Simulation summary

harmonic transition-state theory on r²SCAN+rVV10//rev-vdW-DF2 run on dissociation of adsorbed (CH₃)₂NNH₂ into adsorbed CH₃N(CH₂)NH₂ and H on CO-precovered Ir(111) (7.8 CO per nm²), slab area 1.03 × 10⁻¹⁴ cm² per cell (remark: the same calculation in rev-vdW-DF2 missed its lab check on clean surfaces' barriers; the layer rearranges into a higher form than its reference, and a lower one may exist; may be too fast, as any rise to the separated fragments isn't counted) finished: log10 of the forward rate constant in s⁻¹ (200 °C) = 2.6, log10 of the forward rate constant in s⁻¹ (300 °C) = 4.4, log10 of the forward rate constant in s⁻¹ (400 °C) = 5.7
harmonic transition-state theory on RPBE//rev-vdW-DF2 run on the reaction cyclo[CCH(O)CH2CH2CCHCH2CH2]* → cyclo[CCH(O)CH2CH2CCHCHCH2]* + H* on Rh(100) (remark: the path may rise further; only an estimate, as no saddle converged) finished: log10 of the forward rate constant in s⁻¹ (200 °C) = 9.8, log10 of the forward rate constant in s⁻¹ (300 °C) = 10.3, log10 of the forward rate constant in s⁻¹ (400 °C) = 10.7, log10 of the backward rate constant in s⁻¹ (300 °C, per site at unit coverages) = 5.2
harmonic transition-state theory on optB88-vdW//rev-vdW-DF2 run on reaction Co(iPr-amd)* + H* → Co* + HiPr-amd* on Co/Si-terminated CoSi2(110), HiPr-amd: N,N'-diisopropylacetamidine, iPr-amd: N,N'-diisopropylacetamidinate (remark: the same calculation in rev-vdW-DF2 missed its lab check on barriers) finished: log10 of the forward rate constant in s⁻¹ (200 °C, per site at unit coverages) = 2.6, log10 of the forward rate constant in s⁻¹ (300 °C, per site at unit coverages) = 4.5, log10 of the forward rate constant in s⁻¹ (400 °C, per site at unit coverages) = 5.9, log10 of the backward rate constant in s⁻¹ (300 °C, per site at unit coverages) = 3.9
harmonic transition-state theory on RPBE//rev-vdW-DF2 run on the reaction CH3O* → HCHO* + H* on Si-terminated Mo5Si3(110) finished: log10 of the forward rate constant in s⁻¹ (200 °C) = -1.6, log10 of the forward rate constant in s⁻¹ (300 °C) = 1.0, log10 of the forward rate constant in s⁻¹ (400 °C) = 2.7, log10 of the backward rate constant in s⁻¹ (300 °C, per site at unit coverages) = 2.8
harmonic transition-state theory on rev-vdW-DF2 run on NH₃_ads + O_ads → NH₂_ads + OH_ads on the Al-terminated D023-ZrAl₃(110) surface (remark: this method missed its lab check on barriers; the barrier may be too low, as DFT didn't follow the whole path) finished: log10 of the forward rate constant in s⁻¹ (200 °C, per site at unit coverages) = 4.9, log10 of the forward rate constant in s⁻¹ (300 °C, per site at unit coverages) = 6.0, log10 of the forward rate constant in s⁻¹ (400 °C, per site at unit coverages) = 6.8, log10 of the backward rate constant in s⁻¹ (300 °C, per site at unit coverages) = 3.5
harmonic transition-state theory on RPBE//rev-vdW-DF2 run on decomposition of adsorbed CH₂CO to adsorbed CH₂ and adsorbed CO on Al/Ru-terminated RuAl(110) (remark: the saddle is mainly another motion than the bond's breaking) finished: log10 of the forward rate constant in s⁻¹ (200 °C) = 9.0, log10 of the forward rate constant in s⁻¹ (300 °C) = 9.8, log10 of the forward rate constant in s⁻¹ (400 °C) = 10.3, log10 of the backward rate constant in s⁻¹ (300 °C, per site at unit coverages) = 0.1, log10 of the reaction probability per collision from the gas (300 °C) = 0.0
harmonic transition-state theory on rev-vdW-DF2 run on Ru(CO)₄* dissociation into Ru(CO)₃* and CO* on O-precovered Ru(0001) (7.9 O/nm²), slab area 1.02 × 10⁻¹⁴ cm² per cell (remark: this method missed its lab check on clean surfaces' barriers; a ligand is bound by another atom than usual) finished: log10 of the forward rate constant in s⁻¹ (200 °C) = 10.8, log10 of the forward rate constant in s⁻¹ (300 °C) = 11.2, log10 of the forward rate constant in s⁻¹ (400 °C) = 11.4
harmonic transition-state theory on r²SCAN+rVV10//rev-vdW-DF2 run on reaction AlH(iPr-amd)* → AlH* + iPr-amd* on Al-terminated NiAl(100), iPr-amd: N,N'-diisopropylacetamidinate (remark: the same calculation in rev-vdW-DF2 missed its lab check on barriers; the barrier may be too low, as DFT didn't follow the whole path) finished: log10 of the forward rate constant in s⁻¹ (200 °C) = 3.9, log10 of the forward rate constant in s⁻¹ (300 °C) = 5.7, log10 of the forward rate constant in s⁻¹ (400 °C) = 7.0, log10 of the backward rate constant in s⁻¹ (300 °C, per site at unit coverages) = 1.4
harmonic transition-state theory on RPBE//rev-vdW-DF2 run on surface reaction C₂H₅* → CH₃* + CH₂* on η2 CuAl(001) (Al/Cu termination, b < c < a setting) finished: log10 of the forward rate constant in s⁻¹ (200 °C) = -12.0, log10 of the forward rate constant in s⁻¹ (300 °C) = -7.6, log10 of the forward rate constant in s⁻¹ (400 °C) = -4.5, log10 of the backward rate constant in s⁻¹ (300 °C, per site at unit coverages) = -7.9
harmonic transition-state theory on rev-vdW-DF2 run on elementary reaction AlCpCl2* → AlCl₂* + (Cp)* at the Al/Rh-terminated (110) face of RhAl (remark: this method missed its lab check on barriers; an adsorbate's ring lies on the surface, and has nearly left its metal) finished: log10 of the forward rate constant in s⁻¹ (200 °C) = 9.9, log10 of the forward rate constant in s⁻¹ (300 °C) = 10.5, log10 of the forward rate constant in s⁻¹ (400 °C) = 10.9
harmonic transition-state theory on RPBE//rev-vdW-DF2 run on reaction cyclo[C(CHCH)CHCHCHCH]* → CHCHCHCHCCHCH* on Ni/Si-terminated NiSi(010) (axes b < a < c) finished: log10 of the forward rate constant in s⁻¹ (200 °C) = 2.2, log10 of the forward rate constant in s⁻¹ (300 °C) = 4.2, log10 of the forward rate constant in s⁻¹ (400 °C) = 5.6, log10 of the backward rate constant in s⁻¹ (300 °C) = 2.4
harmonic transition-state theory on rev-vdW-DF2 run on reaction MoH2Cp2* + H* → MoHCp2* + H2* on Mo(111) (remark: this method missed its lab check on barriers; an adsorbate's ring lies on the surface, and has nearly left its metal; the barrier may be far too high, as the path may not begin at the reactant's lowest pose) finished: log10 of the forward rate constant in s⁻¹ (200 °C, per site at unit coverages) = -17.5, log10 of the forward rate constant in s⁻¹ (300 °C, per site at unit coverages) = -12.2, log10 of the forward rate constant in s⁻¹ (400 °C, per site at unit coverages) = -8.4